Task: estimate the r2SCAN result for monoclinic Sr(SCN)2 (strontium thiocyanate) (space group C2/c).
Answer: highest LO frequency of the IR-active modes 2133 cm⁻¹

Task: estimate the PBEsol + SOC result for tetragonal SrAu4Cd2 (space group I4/mmm).
Answer: Eliashberg coupling constant λ 0.25, percentage of the electron-phonon coupling constant λ from the three lowest branches 23 %, superconducting transition temperature 0.00 K, superconducting critical temperature T_c (anisotropic calculation) 0.00 K, phonon-enhanced Sommerfeld coefficient 5.2 mJ/(K² mol of formula units) and density of states at the Fermi level for both spins 0.25 per eV per atom

Q: What does r2SCAN give for tetragonal BaAuSn3 (space group I4mm)?
A: The ω_p is 4.5 eV, the r.m.s. band velocity at the Fermi level is 0.98 ×10⁶ m/s, the density of states at the Fermi level for both spins is 0.23 per eV per atom, the Eliashberg coupling constant λ is 0.31, the λ_tr is 0.33 and the phonon energy at which the cumulative transport electron-phonon coupling reaches half its total is 8.4 meV.

Q: What does r2SCAN give for MnPdGe (space group P-62m)?
A: The frequency of the highest phonon mode is 269 cm⁻¹, the mean phonon frequency is 146 cm⁻¹, the θ_D (from mean phonon frequency) is 280 K, the largest gap in the phonon spectrum is 12 cm⁻¹, the energy of zero-point lattice vibrations is 27.1 meV per atom and the constant-volume specific heat capacity at 298 K is 0.305 J/g·K.

Q: What does r2SCAN give for SrRh6As4 (space group P-6m2)?
A: The plasma energy ħω_p along a is 3.1 eV and the c-axis plasma frequency is 3.1 eV.

Q: What does r2SCAN give for Al2Se3 (space group Cc) (at 300 K)?
A: The phononic part of the thermal conductivity is 5.2 W/mK, the lattice contribution to thermal conductivity in the isotopically pure limit is 5.3 W/mK, the lattice thermal conductivity κ_L for 100 nm grains is 2.8 W/mK, the phononic thermal diffusivity is 3.5 mm²/s, the isochoric heat capacity Cv is 1.47 MJ/(m³ K) and the heat-capacity-weighted anharmonic linewidth (% of frequency) is 0.95.

Q: What does r2SCAN+rVV10 give for tetragonal Al2SeS2 (space group I4_1md) (at 600 K)?
A: The third-order force as a percentage of the second-order force for classical thermal displacements is 24, the percentage share of four-phonon interactions in the scattering of heat-conducting phonons is 24 and the off-diagonal contribution to lattice thermal conductivity in percent is 7.

Task: estimate the r2SCAN result for tetragonal LiGeBO4 (space group I-4) (at 600 K).
Answer: lattice thermal conductivity (κ_l) along [100] 9.3 W/mK, phonon thermal conductivity along b 9.3 W/mK and κ_L along c 9.2 W/mK

Task: estimate the r2SCAN + SOC result for electron carriers in monoclinic TiGe2O6 (space group C2/c).
Answer: absolute Seebeck coefficient S(T = 900 K) at doping level N = 1e+18 cm⁻³ -838 uV/K, absolute Seebeck coefficient S(T = 900 K) at doping level N = 1e+19 cm⁻³ -639 uV/K, absolute Seebeck coefficient S(T = 900 K) at doping level N = 1e+20 cm⁻³ -441 uV/K and absolute Seebeck coefficient S(T = 900 K) at doping level N = 1e+21 cm⁻³ -247 uV/K

Q: What does r2SCAN+rVV10 give for CsEuAsS3 (space group P21/c) (remark: without LO-TO splitting)?
A: The top zone-centre optical mode is 376 cm⁻¹.

Task: estimate the r2SCAN+U and HSE06 result for orthorhombic MnGeO4 (space group Cmmm).
Answer: static relative permittivity 16.3

Task: estimate the HSE06 + SOC result for free holes in rock-salt indium mononitride.
Answer: absolute Seebeck coefficient S(T = 900 K) at doping level N = 1e+18 cm⁻³ 558 uV/K, absolute Seebeck coefficient S(T = 900 K) at doping level N = 1e+19 cm⁻³ 657 uV/K, absolute Seebeck coefficient S(T = 900 K) at doping level N = 1e+20 cm⁻³ 463 uV/K and absolute Seebeck coefficient S(T = 900 K) at doping level N = 1e+21 cm⁻³ 264 uV/K

Q: What does PBEsol give for Heusler Co2FeGa?
A: The electron-phonon coupling strength in the minority spin channel is 0.039 and the λ_tr (minority spin) is 0.039.

Q: What does PBEsol + SOC give for orthorhombic NiPtCuGa (space group Pmmm)?
A: The plasma energy ħω_p along a is 4.4 eV, the ω_p (E ∥ b) is 3.1 eV and the c-axis plasma frequency is 3.6 eV.

Task: estimate the HSE06 + SOC result for electron carriers in chondrodite (Mg5Si2O8F2).
Answer: absolute Seebeck coefficient S(T = 900 K) at doping level N = 1e+18 cm⁻³ -531 uV/K, absolute Seebeck coefficient S(T = 900 K) at doping level N = 1e+19 cm⁻³ -334 uV/K and absolute Seebeck coefficient S(T = 900 K) at doping level N = 1e+20 cm⁻³ -153 uV/K

Q: What does r2SCAN give for La2OSeF2 (space group P63/m) (at 600 K)?
A: The lattice thermal conductivity (κ_l) along [100] is 1.0 W/mK, the phonon thermal conductivity along b is 1.0 W/mK and the κ_L along c is 2.9 W/mK.